formula; space group; system; method; remark; result; expt.
tetragonal Co1 Nb4 P1; P4/mcc, #124; neutral missing Co atom, 24-atom supercell, referenced to the pure elements; PET-OMat-S (machine-learned potential); -; E_f 2.50 eV; -
B3NP2; Imm2; (100) surface, 9.0 Å film; PBEsol; -; surface energy γ 1.27 J/m²; -
(0001) alpha-Ga2O3 surface; R-3c, #167; 9.0 Å thick layer; r²SCAN; -; electron affinity (EA) 3.53 eV; Ga2O3 (C2/m): electron affinity = 4 eV
hexagonal Hg1 K1 Sb1; P63/mmc, #194; neutral missing K atom, 24-atom supercell, referenced to the pure elements; PBEsol; doubtful; E_f 2.24 eV; -